First-principles data

With DFT-HSE06, we obtain for the Fe interstitial in GaN (gallium(III) nitride) (charge +1, spin 3/2, about C3v symmetry, nucleus: Ga with 4 N at 1.86 to 2.09 Å and 1 Fe at 2.29 Å, 2.29 Å from the atom with the most spin, mean of 3 alike) a quadrupole coupling eQVzz/h of ⁶⁹Ga of -48.8 MHz, a field-gradient asymmetry η of 0.37, a net spin on the atom (in its Voronoi cell) of -0.008 electrons, a net s spin on the atom (in its PAW sphere) of -0.006 electrons, a net p spin on the atom (in its PAW sphere) of -0.007 electrons and a net d spin on the atom (in its PAW sphere) of -0.001 electrons.